Crystal & Symmetry & Case & Theory & Remark & Result & experimental value \\
\hline
PbMgZnSe3 & P3m1 & - & GLLB-SC & - & directionally averaged hole effective mass (harmonic mean) 0.730 m0 & - \\
Sr-Mg-Ag compound SrMg₄Ag₅ & #123 & - & DFT (r2SCAN) & - & second-order elastic constant C44 27.25 GPa; isotropic Poisson ratio (VRH) 0.327; longitudinal sound velocity vl (polycrystalline) 3.795 km/s; polycrystalline transverse sound velocity 1.923 km/s; elastic Debye temperature θD 235.8 K & - \\
Hf2PtNi3Al2 & P3m1 & - & MACE-MPA-0 (machine-learned potential) & - & Hill shear modulus 71.65 GPa; isotropic Young's modulus in the Voigt–Reuss–Hill (VRH) scheme 188.7 GPa; second-order elastic constant C11 262.6 GPa; second-order elastic constant C12 124.2 GPa; second-order elastic constant C13 112.7 GPa; second-order elastic constant C33 323.4 GPa & - \\
CH6BF4N3 & R3m & at 4 GPa & r2SCAN+D3(BJ) & - & average electron effective mass 2.09 m0 & - \\
ordered Cd₀.₄Hg₀.₆Se & #160 & - & DFT-PBEsol & - & heat of formation -0.34 eV atom⁻¹ & - \\
Ga₂Si₂P₃Br₃ & - & free-standing 2D crystal & hybrid DFT (HSE06) & - & calculated smallest valence-to-conduction band gap at the same k-point 3.090 eV & - \\
Co-Ni-Al compound CoNi₃Al₄ & #123 & - & hybrid DFT (HSE06) & - & V/N 11.8 Å3/atom & - \\
La₆SbBi₅ & #12 & -0.75% uniaxial strain parallel to [100] & MACE-MPA-0 (machine-learned potential) & - & strain energy 0.421 meV atom⁻¹; σ_uniaxial (tensile > 0) -0.487 GPa & - \\
titanium oxide TiO & #189 & - & LAK & - & heat of formation -2.78 eV atom⁻¹ & TiO (phase not stated): formation enthalpy -542.7 kJ/mol, or -2.812 eV/atom (298.15 K) \\
Sc4CSeS2 & P-1 & +2.4% biaxial strain in the (001) plane & SOGGA & - & electronic DOS in a window of about ±0.4 eV centered on the Fermi energy 0.353 states/eV per atom & - \\
Ge₃Se₄ & #55 & - & DFT-PBEsol & - & theoretical density 5.716 g/cm3; average nearest-neighbor distance ⟨dNN⟩ 2.638 Å; lattice parameter a 7.754 Å; lattice parameter b 10.70 Å; cell parameter along the c axis 3.737 Å; Ge-site bond distance averaged over the first neighbor shell 2.785 Å & - \\
Cu3IrIn8 & Pm-3m & - & mTASK & doubtful & electronic DOS in a window of about ±0.4 eV centered on the Fermi energy 0.360 states/eV per atom & - \\